Computed values

r2SCAN+rVV10 gives RbNaHg2Br6 (No. 148) a basal-plane hole effective mass of 2.5 m₀.
r²SCAN gives K2UTiN4 (No. 10) a hole effective mass mh* at 3° from [100] of 0.75 m₀, a hole effective mass along the b axis of 0.86 m₀ and an effective mass of holes at 3° to the ab-plane normal of 3.4 m₀.
r2SCAN+rVV10 gives Na2LiI2Br (No. 36) a hole effective mass along [001] of 1.6 m₀, a hole effective mass along the b axis of 1.6 m₀ and an a-axis hole effective mass of 2.5 m₀.
r2SCAN+rVV10 predicts that RbRuS2 (No. 15) has a hole eff. mass (11° from bc-plane normal) of 0.92 m₀, a mh* (11° from c) of 2.0 m₀ and a hole effective mass along the b axis of 2.5 m₀.
r2SCAN+rVV10 predicts that GdSeI (No. 59) has a hole effective mass along the b axis of 0.83 m₀, a hole effective mass along [001] of 1.0 m₀ and an a-axis hole effective mass of 1.2 m₀.
r2SCAN+rVV10 predicts that RbLiScBr5 (C2/c) has a hole effective mass along the b axis of 3.3 m₀, an a-axis hole effective mass of 3.7 m₀ and an out-of-plane hole effective mass (⊥ ab) of 7.1 m₀.
r²SCAN predicts that Ba3Ca(CN2)N2 (No. 62) has an a-axis hole effective mass of 9.3 m₀, a hole effective mass along the b axis of 11 m₀ and a hole effective mass along [001] of 20 m₀.
r2SCAN+U predicts that AcCoSeO6 (P312) has a basal-plane hole effective mass of 3.5 m₀ and a hole effective mass along [001] of 4.4 m₀.
r2SCAN+U predicts that CoSnO3 (No. 148) has a basal-plane hole effective mass of 20 m₀ and a hole effective mass along [001] of 17 m₀.
r²SCAN predicts that Li6NBr3 (No. 73) has an a-axis hole effective mass of 18 m₀ and a hole effective mass along the b axis of 19 m₀.
r²SCAN gives YAg3Se3 (No. 162) a basal-plane hole effective mass of 0.81 m₀ and a hole effective mass along [001] of 0.60 m₀.
r²SCAN gives Ba5Nb2O9(O2) (No. 15) a hole effective mass along the b axis of 2.6 m₀ and an a-axis hole effective mass of 3.0 m₀.